DFT results

At the DFT-HSE06 level, RbBaIn2(PO4)3 [P213] shows a formation enthalpy of -2.4 eV/atom.